Computed values

monoclinic hafnium oxide [P21/c, No. 14], sulfur replacing oxygen
functional: DFT-HSE06
remark: the host may rearrange around S_O(+6); S_O(+6) may not be converged
metastable (6+/5+) level relative to the valence band maximum: 1.72 eV
metastable (6+/5+) level's depth below the conduction band minimum: 3.97 eV